First-principles data

We ran DFT-LDA on Zr5Ti3Se8 [Cm] and found that its density of states within about 0.4 eV of the Fermi level is 0.517 states/eV per atom.
When a neutral Ir vacancy (site 3 of 3) in Ca2Ir4ZnP3 [P-4m2] (30-atom cell) is calculated with SG4, the density of states within about 0.4 eV of the Fermi level is 0.367 states/eV per atom.
We ran r²SCAN+rVV10 on Ti2Pt [I4/mmm, no. 139] and found that its density of states within about 0.4 eV of the Fermi level is 0.636 states/eV per atom.
When Ga_Ti in TiRh3 [Pm-3m, no. 221] (1 in 8) is calculated with r2SCAN meta-GGA, the density of states within about 0.4 eV of the Fermi level is 0.819 states/eV per atom.
We ran r2SCAN meta-GGA on Pd3Sb2 [Ibam, no. 72] and found that its density of states within about 0.4 eV of the Fermi level is 0.371 states/eV per atom.
When Ca4Au5Si3 [Cm, no. 8] is calculated with DFT (PBEsol), the density of states within about 0.4 eV of the Fermi level is 0.347 states/eV per atom.
We ran r²SCAN+SOC on As_Ge in Y4SiGeS2 [I-4m2, no. 119] (1 in 4) and found that its density of states within about 0.4 eV of the Fermi level is 0.155 states/eV per atom.
We ran r2SCAN meta-GGA on Fe_Ag in 2H-Ag (1 in 36) and found that its density of states within about 0.4 eV of the Fermi level is 0.316 states/eV per atom, its spin polarisation near the Fermi level is -17.62 % and its largest spin moment on one atom is 3.418 μB.
We ran r2SCAN meta-GGA on S substituting for Te in NiTe [R3m] (1 in 15) and found that its density of states within about 0.4 eV of the Fermi level is 0.524 states/eV per atom.
When Co_Ni (next to 9 Ni and 3 Sn) in Ni5Sn [R32, no. 155] (1 in 20) is calculated with HSE06 hybrid DFT (remark: doubtful: the cells may be in different spin or electronic states, so their differences needn't come from the stated change), the density of states within about 0.4 eV of the Fermi level is 0.278 states/eV per atom, the spin polarisation near the Fermi level is -24.69 %, the net spin moment of the cell is 14.41 μB and the largest spin moment on one atom is 1.731 μB.
We ran r2SCAN meta-GGA on Fe substituting for Nb in TaNbMo2S8 [Pmm2] (1 in 4) and found that its density of states within about 0.4 eV of the Fermi level is 0.233 states/eV per atom.
When Au substituting for Rh (next to 7 Mg, 6 Rh and 1 V) in Mg3VRh4 [R-3m] (1 in 16) is calculated with DFT (PBEsol), the density of states within about 0.4 eV of the Fermi level is 0.479 states/eV per atom.